DFT results

r²SCAN gives Hf5Ru4Ir in P4/mmm a mean Bader basin volume V_Bader of Hf of 12.7 Å3, a mean Bader basin volume V_Bader of Ru of 20.9 Å3 and a mean Bader basin volume V_Bader of Ir of 22.3 Å3.
r²SCAN gives Lu2Ti2O5Se2 in I4/mmm a mean Bader basin volume V_Bader of Lu of 12.7 Å3, a mean Bader basin volume V_Bader of Ti of 7.3 Å3, a mean Bader basin volume V_Bader of O of 14.4 Å3 and a mean Bader basin volume V_Bader of Se of 27.8 Å3.
r²SCAN+U predicts that CuZnSi2O6 in C2/c has a mean Bader basin volume V_Bader of Cu of 9.2 Å3, a mean Bader basin volume V_Bader of Zn of 10.7 Å3, a mean Bader basin volume V_Bader of Si of 2.8 Å3 and a mean Bader basin volume V_Bader of O of 14.2 Å3.
r²SCAN gives Sr2Mg5Ag4 in Immm a mean Bader basin volume V_Bader of Sr of 20.8 Å3, a mean Bader basin volume V_Bader of Mg of 14.7 Å3 and a mean Bader basin volume V_Bader of Ag of 37.8 Å3.
r²SCAN gives FeRhIrPt in Pmmm a mean Bader basin volume V_Bader of Fe of 9.4 Å3, a mean Bader basin volume V_Bader of Rh of 14.0 Å3, a mean Bader basin volume V_Bader of Ir of 16.2 Å3 and a mean Bader basin volume V_Bader of Pt of 16.2 Å3.
r²SCAN predicts that Ni5Zn6 in Immm has a mean Bader basin volume V_Bader of Ni of 12.3 Å3 and a mean Bader basin volume V_Bader of Zn of 12.2 Å3.
r²SCAN gives MgZn2-type ErTc2 a mean Bader basin volume V_Bader of Er of 14.9 Å3 and a mean Bader basin volume V_Bader of Tc of 19.5 Å3.
r²SCAN predicts that Ba3RhPd in P2_1/m has a mean Bader basin volume V_Bader of Ba of 32.5 Å3, a mean Bader basin volume V_Bader of Rh of 30.4 Å3 and a mean Bader basin volume V_Bader of Pd of 43.7 Å3.
r²SCAN gives G-phase Ti6Co16Si7 a mean Bader basin volume V_Bader of Ti of 10.8 Å3, a mean Bader basin volume V_Bader of Co of 12.1 Å3 and a mean Bader basin volume V_Bader of Si of 11.5 Å3.
r²SCAN+rVV10 predicts that C7H6BrN3O in P-1 has a mean Bader basin volume V_Bader of C of 8.3 Å3, a mean Bader basin volume V_Bader of H of 6.0 Å3, a mean Bader basin volume V_Bader of O of 17.3 Å3, a mean Bader basin volume V_Bader of N of 13.2 Å3 and a mean Bader basin volume V_Bader of Br of 35.8 Å3.
r²SCAN predicts that V6Cr2Al in C2/m has a mean Bader basin volume V_Bader of V of 12.7 Å3, a mean Bader basin volume V_Bader of Cr of 14.8 Å3 and a mean Bader basin volume V_Bader of Al of 14.1 Å3.
r²SCAN+rVV10 predicts that Cs2Hg2SnI4 in I4/mmm has a mean Bader basin volume V_Bader of Cs of 38.7 Å3, a mean Bader basin volume V_Bader of Hg of 34.8 Å3, a mean Bader basin volume V_Bader of Sn of 24.4 Å3 and a mean Bader basin volume V_Bader of I of 48.3 Å3.
r²SCAN gives ZrNbPd in P4/nmm a mean Bader basin volume V_Bader of Zr of 14.7 Å3, a mean Bader basin volume V_Bader of Nb of 20.3 Å3 and a mean Bader basin volume V_Bader of Pd of 20.3 Å3.
r²SCAN+rVV10 predicts that Bi5Sb3 in Cm has a mean Bader basin volume V_Bader of Bi of 33.4 Å3 and a mean Bader basin volume V_Bader of Sb of 34.7 Å3.
r²SCAN+U gives NiSeO4 in Cmcm a mean Bader basin volume V_Bader of Ni of 8.9 Å3, a mean Bader basin volume V_Bader of Se of 8.1 Å3 and a mean Bader basin volume V_Bader of O of 13.3 Å3.
r²SCAN predicts that Hf2Co4Ga3 in C2/m has a mean Bader basin volume V_Bader of Hf of 13.1 Å3, a mean Bader basin volume V_Bader of Co of 14.1 Å3 and a mean Bader basin volume V_Bader of Ga of 14.5 Å3.
r²SCAN predicts that Rb3Co(CN)6 (rubidium hexacyanocobaltate(III)) in P2_1/c has a mean Bader basin volume V_Bader of Rb of 28.7 Å3, a mean Bader basin volume V_Bader of Co of 7.8 Å3, a mean Bader basin volume V_Bader of C of 10.8 Å3 and a mean Bader basin volume V_Bader of N of 24.6 Å3.
r²SCAN gives AgPdInF6 in P4_2nm a mean Bader basin volume V_Bader of Ag of 19.3 Å3, a mean Bader basin volume V_Bader of Pd of 15.5 Å3, a mean Bader basin volume V_Bader of In of 11.5 Å3 and a mean Bader basin volume V_Bader of F of 14.9 Å3.
r²SCAN+rVV10 predicts that La5AsS5 in C2/m has a mean Bader basin volume V_Bader of La of 22.3 Å3, a mean Bader basin volume V_Bader of As of 33.2 Å3 and a mean Bader basin volume V_Bader of S of 33.1 Å3.
r²SCAN+rVV10 predicts that Na2MgZnSb2 in Ibam has a mean Bader basin volume V_Bader of Na of 10.7 Å3, a mean Bader basin volume V_Bader of Mg of 7.1 Å3, a mean Bader basin volume V_Bader of Zn of 18.2 Å3 and a mean Bader basin volume V_Bader of Sb of 52.8 Å3.
r²SCAN+U predicts that Rb3Tl3PuBr8 in R-3m has a mean Bader basin volume V_Bader of Rb of 29.6 Å3, a mean Bader basin volume V_Bader of Tl of 34.6 Å3, a mean Bader basin volume V_Bader of Pu of 25.4 Å3 and a mean Bader basin volume V_Bader of Br of 43.6 Å3.
r²SCAN predicts that CaNi5Cu7 in Imm2 has a mean Bader basin volume V_Bader of Ca of 12.1 Å3, a mean Bader basin volume V_Bader of Ni of 12.3 Å3 and a mean Bader basin volume V_Bader of Cu of 12.5 Å3.
r²SCAN predicts that PaBe13 in Fm-3c has a mean Bader basin volume V_Bader of Pa of 21.0 Å3 and a mean Bader basin volume V_Bader of Be of 8.6 Å3.
r²SCAN predicts that Hf6CuAl2 in P-62m has a mean Bader basin volume V_Bader of Hf of 18.7 Å3, a mean Bader basin volume V_Bader of Cu of 20.4 Å3 and a mean Bader basin volume V_Bader of Al of 22.4 Å3.